First-principles data

[LDA (VWN)] Mn₂FeIn in P4/mmm: electronic density of states near the Fermi level (within about 0.2 eV) = 1.116 states/eV per atom, average Fermi velocity = 2.202 10⁵ m/s, spin polarization ratio near the Fermi energy = 11.87 %, maximum site-projected spin moment = 2.374 μB
[TPSS] Nb₃Pd₂ in I4/mmm, +1.5% biaxial strain in the (001) plane: electronic density of states near the Fermi level (within about 0.2 eV) = 0.814 states/eV per atom
[LDA+SOC] WGe in P2₁3, -4.5% uniaxial strain along [111]: electronic density of states near the Fermi level (within about 0.2 eV) = 0.608 states/eV per atom
[r²SCAN] Ti₅Al₂ in C2/m, at 12 GPa (remark: doubtful: the average over energy may be far from the value at the Fermi level itself, and can even change the other way): electronic density of states near the Fermi level (within about 0.2 eV) = 0.893 states/eV per atom
[TM] CsCl-type PdIn, -2% biaxial strain in the (111) plane: electronic density of states near the Fermi level (within about 0.2 eV) = 0.316 states/eV per atom, average Fermi velocity = 10.81 10⁵ m/s, strain energy = 11.20 meV/atom, average in-plane stress (σxx + σyy)/2 (tensile > 0) = -5.530 GPa
[r2SCAN+rVV10] ThCr2Si2-type BaRu₂As₂: electronic density of states near the Fermi level (within about 0.2 eV) = 0.341 states/eV per atom
[BEEF-vdW] BaInGe in P3m1: electronic density of states near the Fermi level (within about 0.2 eV) = 0.475 states/eV per atom, average Fermi velocity = 5.367 10⁵ m/s
[HSE06] AuMg₃Zn₂ in Amm2: electronic density of states near the Fermi level (within about 0.2 eV) = 0.199 states/eV per atom
[WC] Zr₂MoAu in P4/mmm, +2.25% shear strain between [100] and [001]: electronic density of states near the Fermi level (within about 0.2 eV) = 0.778 states/eV per atom, average Fermi velocity = 3.918 10⁵ m/s, strain energy = 1.006 meV/atom, τ = 0.839 GPa
[PBEsol] Pb₇Sn₃ in C2/m, +2% biaxial strain in the (001) plane: electronic density of states near the Fermi level (within about 0.2 eV) = 0.503 states/eV per atom, average in-plane stress (σxx + σyy)/2 (tensile > 0) = 1.434 GPa
[AM05] HfZr₃CN₃ in Pmm2 (remark: doubtful: the k-mesh, or the interpolation on it, may be too coarse): electronic density of states near the Fermi level (within about 0.2 eV) = 0.304 states/eV per atom
[LDA] V₂Pt in Fmmm, on the lattice of V2Ni: electronic density of states near the Fermi level (within about 0.2 eV) = 0.895 states/eV per atom, average Fermi velocity = 3.621 10⁵ m/s